At the r2SCAN+rVV10 level, the (0 0 1) surface of monoclinic SrAgBiSe3 (P2_1/m, monoclinic) (top layer Se, then BiSe, from the bulk band edges) shows an EA of 4.31 eV.
At the hybrid DFT (HSE06) level, the (01-12) surface of natrotantite (Na2Ta4O11) (top layer Na0.5O (out of NaO), then TaO, from the bulk band edges) shows an EA of 3.01 eV.